cubic NaLiSe (space group No. 216) by DFT (PBEsol) -> harmonic average of the effective mass of holes over crystal directions 0.682 m0
monoclinic SnGeSe$_2$ (space group No. 11), sheet, N = 2 layers by DFT (LDA) -> harmonic average of the effective mass of holes over crystal directions 0.237 m0
monoclinic Sc$_3$In$_2$GaN$_6$ (space group No. 12) by DFT (PBEsol) -> harmonic average of the effective mass of holes over crystal directions 0.608 m0
rhombohedral Sc$_2$AlGaO$_6$ (space group No. 146) by DFT (PBEsol) (remark: doubtful) -> harmonic average of the effective mass of holes over crystal directions 1.062 m0
rhombohedral LaSc$_2$GaO$_6$ (space group No. 146) by DFT (r2SCAN) -> harmonic average of the effective mass of holes over crystal directions 1.821 m0
monoclinic InAl$_3$P$_4$ (space group No. 8) by GLLB-SC -> harmonic average of the effective mass of holes over crystal directions 0.461 m0
cubic Ag$_8$SO$_3$ (space group No. 216) by DFT (PBEsol) -> harmonic average of the effective mass of holes over crystal directions 0.443 m0, highest zone-center phonon frequency of the computed cell 584.7 cm⁻¹
In2HfSiO7 (space group Cm) by LAK (remark: doubtful) -> harmonic average of the effective mass of holes over crystal directions 3.073 m0